According to r2SCAN+rVV10, BiCmTe3 in R3m has a mh (∥ ab) of 0.59 mₑ and a c-axis hole effective mass of 0.98 mₑ.

According to r2SCAN, SrHf(AsO4)2 in P-3 has a Pugh's ratio B/G of 1.29, a longitudinal sound velocity of 3.94 km s⁻¹, a vt of 2.44 km s⁻¹, a vm of 2.69 km s⁻¹, a Debye characteristic temperature of 324 K and a lower limit of lattice thermal conductivity of 0.81 W m⁻¹ K⁻¹.

At the r2SCAN+rVV10 level, K2SnTe3 in Cmce shows a hole effective mass along b of 1.0 mₑ, a c-axis hole effective mass of 1.1 mₑ and a hole effective mass along a of 11 mₑ.

According to r2SCAN+rVV10, Ba7Bi2SbO2 in I4/mmm has a number of electrons in occupied 5p states per Ba atom of 5.9, a band center ε_5p − EF of occupied Ba states of -14.79 eV, a number of electrons in occupied 6s states per Bi atom of 1.8, a band center ε_6s − EF of occupied Bi states of -10.78 eV, a number of electrons in occupied 6p states per Bi atom of 4.8 and a band center ε_6p − EF of occupied Bi states of -2.28 eV.

At the r2SCAN level, ScRuPtIn in F-43m shows a color coordinate L* of 72, an a* (CIELAB colour) of 3, a b* of -1 and a chroma C* of 3.

At the r2SCAN level, Li2Sc2IrPdSn2 in P-4m2 shows an average Bader volume per Li atom of 3.4 Å³, an average Bader volume per Sc atom of 11.6 Å³, an average Bader volume per Ir atom of 28.8 Å³, an average Bader volume per Pd atom of 25.5 Å³ and an average Bader volume per Sn atom of 25.7 Å³.

At the r2SCAN level, Ca2Co2RhIr2B4 in Fmmm shows a number of electrons in occupied 2p states per B atom of 2.6 and a band center ε_2p − EF of occupied B states of -3.88 eV.

According to r2SCAN, Cr2Rh3Pt3 in Pmmm has an elastic tensor component C44 of 158 GPa, an elastic tensor component C55 of 158 GPa and an elastic tensor component C66 of 152 GPa.

According to r2SCAN+rVV10, MnSb4Se7 in Cm has a CB effective mass mn* within the layers of 0.15 mₑ, an electron effective mass for density of states calculations of 0.57 mₑ, an effective density of states in the conduction band at 300 K of 1.1e+19 per cm³, an energy separation to the next conduction band of the same spin of 0.11 eV, a mh of 0.41 mₑ and a mh* (∥ layers) of 0.29 mₑ.

According to r2SCAN, Mg10Zn3In3 in P-62m has a reflectivity (450 nm) of 84 %, a reflectivity (550 nm) of 85 %, a reflectivity (633 nm) of 84 % and a reflectivity (650 nm) of 84 %.

According to r2SCAN, Na5AgCl6 in C2/m has an energy separation between the two highest valence bands of 0.01 eV.

At the r2SCAN level, Ta2Pt9Zn in P4/mmm shows a bulk resistivity times mean free path along the axis where the product is largest of 88.8 ×10⁻¹⁶ Ω m².